First-principles data

Q: What does r2SCAN with HSE06 band edges give for a S vacancy defect in NaLuS$_{2}$ in #166 (remark: further charges may be stable)?
A: The emission width at 300 K (hole capture at charge +1) is 0.52 eV.

Task: estimate the r2SCAN with HSE06 band edges result for interstitial Li in smithsonite (ZnCO$_{3}$) (remark: further charges may be stable).
Answer: emission width at 300 K (hole capture at charge 0) 1.09 eV

Task: estimate the r2SCAN+rVV10 with HSE06 band edges result for O-site F in Ba(OH)I in #62.
Answer: emission width at 300 K (hole capture at charge -1) 0.57 eV

Task: estimate the r2SCAN with HSE06 band edges result for O-site Cl in γ-BiB$_{3}$O$_{6}$ (4e (0.23, 0.58, 0.94)) (remark: further charges may be stable).
Answer: emission width at 300 K (hole capture at charge 0) 0.69 eV

Task: estimate the r2SCAN+rVV10 with HSE06 band edges result for S-site F in 3R-WS$_{2}$ (Wyck. 3a, frac. coords. 0 0 0.42).
Answer: emission width at 300 K (electron capture at charge +1) 0.33 eV

Task: estimate the r2SCAN with HSE06 band edges result for O-site N in SrGeTeO$_{6}$ in #149.
Answer: emission width at 300 K (hole capture at charge -1) 0.70 eV

Q: What does r2SCAN with HSE06 band edges give for Mg-site Tm in magnesite (MgCO$_{3}$)?
A: The emission width at 300 K (hole capture at charge 0) is 1.18 eV.

Task: estimate the r2SCAN with HSE06 band edges result for Ti on Ta's site in Y3TaO7 in C2221 (remark: further charges may be stable).
Answer: emission width at 300 K (electron capture at charge 0) 0.70 eV